{"compound": "Pb6Cd4Se4TeS5", "space_group": "Pm", "system": "-4.5% uniaxial strain along [100], other dimensions held", "method": "LC-ωPBE", "calculated min. direct gap [eV]": 4.405}
{"compound": "AlInN5Y3", "space_group": "R3m, No. 160", "system": "same cell size and shape as Sc3InAlN5", "method": "DFT-LDA", "conduction-band effective mass [m₀]": 0.37}
{"compound": "As3GaIn4N2", "space_group": "Cm, No. 8", "method": "PET-OMAD-S (machine-learned potential)", "remark": "without LO-TO splitting", "top zone-centre optical mode [1/cm]": 527}
{"compound": "Bi2O6RuTi", "space_group": "R-3m, No. 166", "method": "DFT (r2SCAN)", "mean atomic volume [Å^3/atom]": 13}
{"compound": "Ag3Se4V", "space_group": "Imm2, No. 44", "method": "DFT (PBEsol)", "crystal density [g cm⁻³]": 5.896, "average nearest-neighbor distance [Å]": 2.447, "a-axis length [Å]": 7.579, "b-axis lattice constant [Å]": 8.747, "unit-cell edge length c [Å]": 11.73}
{"compound": "Y2Pt", "space_group": "Pnma", "system": "+2% biaxial strain in the (100) plane", "method": "PET-MAD-S 1.6 (machine-learned potential)", "strain energy per atom [meV atom⁻¹]": 6.505, "mean in-plane stress σ∥ (positive = tensile) [GPa]": 1.994}
{"compound": "Ti3Si5C8", "space_group": "P3m1", "method": "DFT (PBEsol)", "mean atomic volume [Å^3/atom]": 11}
{"compound": "O2Si", "space_group": "Ia-3d, No. 230", "system": "biaxially strained by -0.75% in the (111) plane", "method": "DD-PBE0", "calculated E_gap [eV]": 10.6, "lab value": "unstrained O2Si (phase not stated): band gap = 9.0 eV (indirect)"}
{"compound": "In7P2As3Sb2", "space_group": "R3m", "system": "+0.5% uniaxial strain along [0001]", "method": "DFT (r2SCAN)", "mean atomic volume [Å^3/atom]": 30}
{"compound": "Cd4HgMgSe4Te2", "space_group": "Pmm2, No. 25", "system": "6 GPa", "method": "r2SCAN+rVV10", "mean atomic volume [Å^3/atom]": 27}
{"compound": "NbSnV2", "space_group": "Ama2, No. 40", "method": "DFT (PBEsol)", "formation energy [eV per atom]": -0.1}
{"compound": "CsNa2P", "space_group": "R-3m", "system": "on the lattice of CsNa2As", "method": "DFT-LDA", "calculated min. direct gap [eV]": 0.157}